Simulation summary

According to PBE+D3(BJ), In₄Se₃S (P3m1) (biaxially strained by +0.75% in the (0001) plane) has a mean electron effective mass of 0.08 m_e. At the LDA level, WMo3Te8 (P-6m2) shows a mean electron effective mass of 0.54 m_e. At the r2SCAN+D3(BJ) level, Al₂NP (P-6m2) shows a mean electron effective mass of 0.21 m_e. At the AM05 level, Na₆SnWO₈ (P2) (remark: doubtful) shows a mean electron effective mass of 1.54 m_e. According to r²SCAN, Cd₃BeS₃Se (P3m1) has a mean electron effective mass of 0.18 m_e. At the SCAN level, SiSn (R3m) shows a mean electron effective mass of 0.14 m_e. According to vdW-DF2, LaBiGa₂O₆ (P-3m1) has a mean electron effective mass of 0.58 m_e. According to PBEsol, Li₂TaNbO₆ (R-3) (uniaxially strained by -1% along [1-100]) (remark: doubtful) has a mean electron effective mass of 0.60 m_e. According to r²SCAN, NaLaSn₂O₆ (Fm-3m) (under 2.5 GPa) has a mean electron effective mass of 0.25 m_e. At the PBE level, HfZrO₄ (I4₁/a) shows a mean electron effective mass of 0.84 m_e. According to PBEsol, AlGaP₂ (P-4m2) (biaxially strained by -2% in the (001) plane) has a mean electron effective mass of 0.35 m_e. According to PBE, Hf₂ZrTiO₈ (P-4m2) (under 1.5 GPa) (remark: doubtful: the differences between the cells may be largely numerical noise or rounding) has a mean electron effective mass of 1.32 m_e. At the PBE level, Au₂Al₂Se₃Te (C2) shows a mean electron effective mass of 0.13 m_e. At the optB88-vdW level, Cd2Bi2S4IBr (Cm) (+3.6% biaxial strain in the (001) plane) shows a mean electron effective mass of 0.33 m_e. According to PBEsol, a freestanding sheet of GaSe has a mean electron effective mass of 0.15 m_e. According to PBEsol, In3GaP4 (R3m) (-1.5% uniaxial strain along [0001]) has a mean electron effective mass of 0.08 m_e. At the AM05 level, SnPbO₃ (Amm2) (biaxially strained by -3.6% in the (001) plane) shows a mean electron effective mass of 0.26 m_e. At the PBE+D3(BJ) level, InGaAl2O6 (R3) shows a mean electron effective mass of 0.30 m_e. According to PBE, PbCaTiZrO₆ (F-43m) has a mean electron effective mass of 0.68 m_e. At the PBE level, AlTaO4 (Cmc21) (+2.25% biaxial strain in the (001) plane) (remark: doubtful) shows a mean electron effective mass of 2.37 m_e. According to PBEsol, a sheet of InSe (-1.5% biaxial strain in its plane) has a mean electron effective mass of 0.18 m_e. At the PBEsol level, YGaAl₆N₈ (Pm) shows a mean electron effective mass of 0.28 m_e. At the PBEsol level, Mg3ZnO4 (Imm2) shows a mean electron effective mass of 0.30 m_e. At the WC level, SrPbTi₂O₆ (Pmm2) (biaxially strained by -2.25% in the (010) plane) (remark: doubtful) shows a mean electron effective mass of 0.64 m_e. At the rVV10 level, W₂S₃Se (P3m1) (remark: doubtful) shows a mean electron effective mass of 0.47 m_e. At the r²SCAN level, Sr₂Hf₂O₅Te (I422) shows a mean electron effective mass of 0.64 m_e. According to PBE, HfSiO₄ (P-3m1) (cell parameters taken from GeSiO₄) has a mean electron effective mass of 0.66 m_e. According to mBJ, BaH₂GeO₄ (I-42d) has a mean electron effective mass of 0.56 m_e. At the RPBE level, ZrS₂ (Pca2₁) (uniaxially strained by -0.75% along [100]) shows a mean electron effective mass of 0.86 m_e. At the LDA level, Al2CS (R3m) shows a mean electron effective mass of 0.32 m_e. According to PBE, CdZn₂Te₃ (Cm) (Cm site ordering, fraction of unlike pairs = 44%) has a mean electron effective mass of 0.07 m_e. According to PBE, Pb2InTaO6 (Pmm2) has a mean electron effective mass of 0.38 m_e.